rev-vdW-DF2//r2SCAN+rVV10 gives the reaction O-HfI3* + NH3 → O-HfI2(NH2)* + HI (co-reactant's ligand exchange; following O-H* + HfI4 → O-HfI3* + HI; the grafted Hf is bonded to one O and one OH of the surface) on SiO2(101) surface (α-cristobalite) bearing 4.9 OH/nm² as single silanols (1.63 nm² cell) (remark: not checked against measurements) an adsorption energy before reaction (negative if bound) of -1.12 eV, a reaction energy after desorption of the gaseous product, relative to the separated reactants of 0.77 eV, an overall reaction energy at the best site found, separated reactants to separated products of 0.60 eV, a product-complex energy relative to the separated reactants (products adsorbed, not yet desorbed) of 0.24 eV and a desorption energy of the gaseous product of 0.53 eV.
rev-vdW-DF2//r2SCAN+rVV10 predicts that the etch step (*Si)GeCl3 + HCl(g) → *SiH + GeCl4(g) (HCl breaking the last Ge-Si back bond) on Si(111), with one H on each top Si atom (1.15 nm² cell) (remark: not checked against measurements) has a reactant adsorption energy (negative if bound) of -0.24 eV, a relative energy of the separated products (separated reactants = 0) of 0.31 eV, an adsorbed product complex energy with respect to the isolated reactants of -0.01 eV and a desorption energy of the gas-phase product of 0.31 eV.
HSE06-D3(BJ)//r2SCAN+rVV10 gives the etch step (*Ge)2(*GeH)SiF + HF(g) → (*Ge)(*GeH)SiF2 + *GeH (HF breaking the Si-Ge back bond) on Si0.5Ge0.5(100)-(2×1), with one H on each dimer atom (at the Si that starts bonded to F at 1.61, Ge at 2.38, Ge at 2.39 and Ge at 2.45 Å, whose 2.39 Å bond breaks, 1.22 nm² cell) (remark: not checked against measurements; one random arrangement of the alloy) a reactant adsorption energy (negative if bound) of -0.32 eV and an energy of the product state with respect to the non-interacting reactants of -0.62 eV.
rev-vdW-DF2//r2SCAN+rVV10 predicts that the reaction Si2H6(g) → Si2H5* + H* (dissociative adsorption) at the two atoms of one dimer (bare Si and bare Si) on clean Si(001)-(2×1) surface with one C substituted just below the reaction site (2.36 nm² cell) (remark: not checked against measurements) has an adsorption energy before reaction (negative if bound) of -0.58 eV and an overall reaction energy, from the separated reactants to the product of -2.30 eV.